DFT results

We ran rev-vdW-DF2 on C<sub>6</sub>H<sub>2</sub>B<sub>2</sub>F<sub>2</sub>Se<sub>4</sub> (space group P-1) and found that its average volume per atom is 16.2 Å³ per atom.
We ran PBEsol on IrRu<sub>3</sub> (space group C2/m) and found that its average volume per atom is 13.5 Å³ per atom.